- TaN [P-62m], Y migration by the vacancy mechanism, on Ta's site, paired with a vacancy of Ta: RPBE on r2SCAN geometries (remark: the same calculation in r2SCAN missed its lab check; may not be converged with the cell's size) activation energy of diffusion at a fixed vacancy concentration 3.72 eV